First-principles data

Calculations on the reaction O-H* + Hf(NMe2)4 → O-Hf(NMe2)3* + HNMe2 (Hf(NMe2)4 = tetrakis(dimethylamido)hafnium) at a full inhibitor layer of p-toluidine (bound by toluidine + OH* → C7H8N* + H2O; 4.2 per nm²), less one molecule per cell, on amorphous HfO2 with 6.7×10¹⁴ OH/cm² (1.19 nm² surface unit cell) with ωB97M-V//r2SCAN+rVV10 (remark: not checked against measurements; one patch of a glass that a learned potential made) yield an overall energy change of reaction from isolated reactants to isolated products of -0.32 eV.